First-principles data

B2GP-PLYP-D3(BJ)//ωB97X-D3(BJ) gives dissociative electron attachment to gas-phase (CF3)2CO yielding CF3C(O)CF2⁻ + F (parent molecule: hexafluoroacetone) (remark: not checked against measurements) a thermochemical threshold Eth(0 K) of 2.27 eV.
CCSD(T)//ωB97X-D3(BJ) predicts that the gas-phase dissociative electron attachment e⁻ + InCl2(NSi2H6) → InCl2 + NSi2H6⁻ (remark: not checked against measurements) has a thermochemical threshold Eth(0 K) of 0.33 eV.
B2GP-PLYP-D3(BJ)//ωB97X-D3(BJ) predicts that ion-pair production in the gas phase (e + SiCl2(NH2)2 → SiCl(NH2)2⁺ + Cl⁻ + e) (remark: not checked against measurements) has a thermochemical threshold Eth(0 K) of 7.50 eV.
ωB97M-V//ωB97X-D3(BJ) predicts that the gas-phase dissociative electron attachment e⁻ + InCl3(OMe2) → InCl3⁻ + Me2O (remark: not checked against measurements) has a thermochemical threshold Eth(0 K) of -1.38 eV.
PBE0-D3(BJ)//ωB97X-D3(BJ) predicts that the gas-phase dissociative ionization e⁻ + Mo(NCMe)2 → Mo(NCMe)⁺ (rearranged) + MeCN + 2 e⁻ (NCMe: acetonitrile) (remark: not checked against measurements) has a thermochemical threshold Eth(0 K) of 5.88 eV.
PBE0-D3(BJ)//ωB97X-D3(BJ) predicts that the gas-phase DI process e⁻ + LaCl3(C2H4) → 2e⁻ + LaCl3⁺ + C2H4 (remark: not checked against measurements) has a thermochemical threshold Eth(0 K) of 10.61 eV.
PBE0-D3(BJ)//ωB97X-D3(BJ) predicts that the gas-phase ion-pair formation e⁻ + (CF3CO)2O → CF3C(O)OCO⁻ (as loosely held pieces) + CF3⁺ + e⁻ (parent molecule: trifluoroacetic anhydride) (remark: not checked against measurements) has a thermochemical threshold Eth(0 K) of 8.88 eV.
ωB97M-V//ωB97X-D3(BJ) gives the gas-phase dissociative ionization e⁻ + GaCl2(OtBu) → GaCl(OtBu) + Cl⁺ + 2 e⁻ (remark: not checked against measurements) a thermochemical threshold Eth(0 K) of 17.18 eV.
B2GP-PLYP-D3(BJ)//ωB97X-D3(BJ) gives the ionizing electron–ZnCl(OH) collision producing ZnCl + OH⁺ + 2e in the gas phase (remark: not checked against measurements) a thermochemical threshold Eth(0 K) of 17.04 eV.
CCSD(T)//ωB97X-D3(BJ) gives the gas-phase dissociative ionization e⁻ + AlCl(OSiMe3) → Al(OSiMe3)⁺ + Cl + 2 e⁻ (remark: not checked against measurements) a thermochemical threshold Eth(0 K) of 11.54 eV.
ωB97M-V//ωB97X-D3(BJ) gives dissociative electron attachment to gas-phase SiH2(CF3) yielding SiH(CF3)⁻ + H (remark: not checked against measurements) a thermochemical threshold Eth(0 K) of 1.05 eV.
B2GP-PLYP-D3(BJ)//ωB97X-D3(BJ) gives the gas-phase ion-pair formation e⁻ + Si(OH)2(OEt)2 → Si(OH)(OEt)2⁺ + OH⁻ + e⁻ (remark: not checked against measurements) a thermochemical threshold Eth(0 K) of 10.07 eV.